Computed values

Within RPBE, intergranular diffusion of O along the Σ9 (221)[1-10] symmetric tilt boundary in bcc Mo (remark: the same calculation in r2SCAN missed its lab check; the path in the bulk is nearly flat, and its top is unsure) is found to have a minimum activation energy over directions, referenced to bulk diffusion of 1.22 eV and an activation energy in the easiest direction minus the bulk value, plus the segregation energy of -1.38 eV.
Within DD-PBE0, Si self-diffusion along the Σ3 (111)[1-10] symmetric tilt grain boundary in diamond-cubic Si (q = 0) (remark: not checked against measurements; its electronic state is unsure; a filled level lies in the conduction band, so the defect's own charge may not be the cell's; not relaxed in its magnetic state) is found to have a minimum activation energy over directions, referenced to bulk diffusion of -0.31 eV.
Within r2SCAN, W diffusion along the (11-23)[1-100] symmetric tilt grain boundary in hcp Ru (remark: this method missed its lab check; may depend on the cell's width) is found to have a minimum activation energy over directions, referenced to bulk diffusion of -2.51 eV and an activation energy in the easiest direction minus the bulk value, plus the segregation energy of -2.81 eV.
Within PBEsol, Ru diffusion along the symmetrical [1-10] tilt boundary (Σ = 3, (112) boundary plane) in face-centred cubic Rh (remark: the same calculation in r2SCAN missed its lab check; not relaxed in its magnetic state) is found to have a minimum activation energy over directions, referenced to bulk diffusion of -1.48 eV and an activation energy in the easiest direction minus the bulk value, plus the segregation energy of -1.50 eV.